Calculated properties

[r2SCAN] Ag diffusion along the Σ5(310)[001] symmetric tilt GB in bcc Mo (remark: this method missed its lab check): activation energy including any defect formation (along [001]) = 2.53 eV, activation energy including any defect formation (along [1-30]) = 2.76 eV, activation energy in the easiest direction minus the bulk's = -1.42 eV, activation energy in the easiest direction minus the bulk's, plus the segregation energy = -2.15 eV
[PBEsol] Re diffusion in bulk hcp Ru (remark: the same calculation in r2SCAN missed its lab check): activation energy including any defect formation = 5.60 eV
[PBEsol] diffusive transport of tungsten in the bulk of rhodium (remark: the same calculation in r2SCAN missed its lab check): activation energy including any defect formation = 4.44 eV
[RPBE] grain boundary diffusion of Pd along the Σ5 (310)[001] symmetric tilt grain boundary in fcc Cu (remark: the same calculation in r2SCAN missed its lab check): activation energy including any defect formation (along [001]) = 1.20 eV, activation energy including any defect formation (along [1-30]) = 1.29 eV, activation energy in the easiest direction minus the bulk's = -0.62 eV, activation energy in the easiest direction minus the bulk's, plus the segregation energy = -0.96 eV